{"formula": "RhZn2Ge", "sg": "P63/mmc", "xc": "DFT (r2SCAN)", "mean atomic volume [Å3/atom]": 15.2}
{"formula": "Hf2Zr13", "sg": "P-1", "xc": "DFT (r2SCAN)", "mean atomic volume [Å3/atom]": 23.2}
{"formula": "V4MoFe3", "sg": "Pmmm", "xc": "DFT (r2SCAN)", "mean atomic volume [Å3/atom]": 13.1}
{"formula": "Ca2Au4ZnGe3", "sg": "P-4m2", "xc": "DFT (r2SCAN)", "mean atomic volume [Å3/atom]": 20.2}
{"formula": "LaCu3Pd4O12", "sg": "Im-3", "xc": "r2SCAN+U", "mean atomic volume [Å3/atom]": 10.7}
{"formula": "W3MoTe4Se4", "sg": "P3m1", "xc": "r2SCAN+rVV10", "mean atomic volume [Å3/atom]": 23.0}
{"formula": "Mn5SnO8", "sg": "P1", "xc": "r2SCAN+U", "mean atomic volume [Å3/atom]": 11.9}
{"formula": "Fe4Ge", "sg": "P-1", "xc": "DFT (r2SCAN)", "mean atomic volume [Å3/atom]": 12.1}
{"formula": "Y2RuSn", "sg": "P4/mmm", "xc": "DFT (r2SCAN)", "mean atomic volume [Å3/atom]": 23.4}
{"formula": "SrAgCdF6", "sg": "C2", "xc": "DFT (r2SCAN)", "mean atomic volume [Å3/atom]": 16.6}
{"formula": "Co5Si3", "sg": "P63/mcm", "xc": "DFT (r2SCAN)", "mean atomic volume [Å3/atom]": 10.9}
{"formula": "KBe2VF8", "sg": "R-3", "xc": "r2SCAN+U", "mean atomic volume [Å3/atom]": 12.7}